Calculated properties

GGA-PBEsol gives polar orthorhombic (Pca21) Hf0.5Zr0.5O2 with Y on 6.25% of the cation sites and Ta on 6.25% of the cation sites (zero stress, single Hf14Zr14Y2Ta2O64 SQS cell, homogeneous polarization switching with polar and spacer layers interchanged) (remark: the same calculation in r2SCAN+rVV10 missed its lab check; another path to the same state is lower; real films switch at far lower fields) a homogeneous-switching coercive field from the path's steepest slope, forward of 14.3 MV/cm and a backward intrinsic coercive field (maximum-slope estimate from the switching path) of 14.4 MV/cm.
GGA-PBEsol predicts that HfO2 (Pca2₁) ((101) film, ε_biax = +2%, homogeneous ferroelectric switching, layer-swapping path (polar to spacer, spacer to polar)) (remark: the same calculation in r2SCAN+rVV10 missed its lab check; another path to the same state is lower; real films switch at far lower fields) has a homogeneous-switching coercive field from the path's steepest slope, forward of 16.1 MV/cm and a backward intrinsic coercive field (maximum-slope estimate from the switching path) of 16.0 MV/cm.
r²SCAN gives ZrO2 (Pca2₁) ((111) film, ε_biax = +1%, homogeneous ferroelectric switching, layer-swapping path (polar to spacer, spacer to polar)) (remark: the same calculation in r2SCAN+rVV10 missed its lab check; real films switch at far lower fields) a homogeneous-switching coercive field from the path's steepest slope, forward of 9.6 MV/cm and a backward intrinsic coercive field (maximum-slope estimate from the switching path) of 9.6 MV/cm.
GGA-PBEsol gives HfO2 (polar orthorhombic Pca2₁) doped with Al on 6.25% of the cation sublattice and charge-balanced by vacancies on 1.56% of O sites (uniform switching through the tetragonal structure, (111) film, ε_biax = -1%, one quasirandom Hf30Al2O63 cell) (remark: the same calculation in r2SCAN+rVV10 missed its lab check; the tetragonal structure is distorted; real films switch at far lower fields) a homogeneous-switching coercive field from the path's steepest slope, forward of 7.9 MV/cm and a backward intrinsic coercive field (maximum-slope estimate from the switching path) of 5.2 MV/cm.
r²SCAN+rVV10 gives Pca2₁ HfO2 with an uncompensated oxygen-vacancy concentration of 1.56% of the O sublattice ((001) film at +2% biaxial strain, Hf32O63 cell, uniform polarization reversal with oxygen crossing the cation planes, through Pbcm) (remark: this method missed its lab check; real films switch at far lower fields) a homogeneous-switching coercive field from the path's steepest slope, forward of 15.9 MV/cm and a backward intrinsic coercive field (maximum-slope estimate from the switching path) of 15.9 MV/cm.
GGA-PBEsol predicts that polar orthorhombic (Pca21) ZrO2 with Gd on 6.25% of the cation sites, Si on 3.12% of the cation sites and compensating vacancies on 1.56% of the O sites (stress-free, one quasi-random Zr29Gd2SiO63 cell, uniform polarization reversal with oxygen crossing the cation planes, through Pbcm) (remark: the same calculation in r2SCAN+rVV10 missed its lab check; real films switch at far lower fields) has a homogeneous-switching coercive field from the path's steepest slope, forward of 18.0 MV/cm and a backward intrinsic coercive field (maximum-slope estimate from the switching path) of 17.7 MV/cm.
r²SCAN predicts that wz-Al0.75Sc0.25N with a cation-site La concentration of 8.33% ((0001) thin film, in-plane biaxial strain -2%, one Al32Sc12La4N48 quasirandom supercell, homogeneous ferroelectric switching along the path through the planar h-BN-like configuration) (remark: the same calculation in r2SCAN+rVV10 missed its lab check; real films switch at far lower fields) has a homogeneous-switching coercive field from the path's steepest slope, forward of 41.5 MV/cm and a backward intrinsic coercive field (maximum-slope estimate from the switching path) of 41.3 MV/cm.
GGA-PBEsol predicts that wurtzite-type Al0.75Sc0.25N substituted with magnesium on 6.25% of the cation sites and compensating nitrogen vacancies on 2.08% of the nitrogen sites (fully relaxed, one Al33Sc12Mg3N47 SQS, uniform switching through the layered hexagonal (P6_3/mmc) structure) (remark: the same calculation in r2SCAN+rVV10 missed its lab check; real films switch at far lower fields) has a homogeneous-switching coercive field from the path's steepest slope, forward of 11.7 MV/cm and a backward intrinsic coercive field (maximum-slope estimate from the switching path) of 9.1 MV/cm.
r²SCAN+rVV10 gives polar orthorhombic (Pca21) Hf0.5Zr0.5O2 with Y on 6.25% of the cation sites, Ce on 3.12% of the cation sites and compensating vacancies on 1.56% of the O sites (stress-free, one quasi-random Zr15Hf14Y2CeO63 cell, uniform polarization reversal with the polar and spacer layers swapping roles) (remark: this method missed its lab check; real films switch at far lower fields) a homogeneous-switching coercive field from the path's steepest slope, forward of 10.6 MV/cm and a backward intrinsic coercive field (maximum-slope estimate from the switching path) of 7.2 MV/cm.
r²SCAN predicts that Hf0.5Zr0.5O2 (polar orthorhombic Pca2₁) doped with Sc on 6.25% of the cation sublattice and charge-balanced by vacancies on 1.56% of O sites ((111) film, -3% biaxial strain, Hf15Zr15Sc2O63 SQS cell, homogeneous polarization switching via Pbcm with O crossing the cation planes) (remark: the same calculation in r2SCAN+rVV10 missed its lab check; real films switch at far lower fields) has a homogeneous-switching coercive field from the path's steepest slope, forward of 17.4 MV/cm and a backward intrinsic coercive field (maximum-slope estimate from the switching path) of 16.3 MV/cm.
r²SCAN gives Hf0.5Zr0.5O2 (polar orthorhombic Pca2₁) doped with Ca on 3.12% of the cation sublattice and charge-balanced by vacancies on 1.56% of O sites (uniform switching through the tetragonal structure, (111) film, ε_biax = +2%, one quasirandom Zr16Hf15CaO63 cell) (remark: the same calculation in r2SCAN+rVV10 missed its lab check; the tetragonal structure is no minimum here, so the path may pass by others; real films switch at far lower fields) a homogeneous-switching coercive field from the path's steepest slope, forward of 7.8 MV/cm and a backward intrinsic coercive field (maximum-slope estimate from the switching path) of 4.3 MV/cm.
r²SCAN gives Si-substituted Pca2₁ Hf0.5Zr0.5O2, 6.25% of cation sites ((001) film, -2% biaxial strain, Hf15Zr15Si2O64 SQS cell, homogeneous polarization switching via Pbcm with O crossing the cation planes) (remark: the same calculation in r2SCAN+rVV10 missed its lab check; real films switch at far lower fields) a homogeneous-switching coercive field from the path's steepest slope, forward of 16.8 MV/cm and a backward intrinsic coercive field (maximum-slope estimate from the switching path) of 17.0 MV/cm.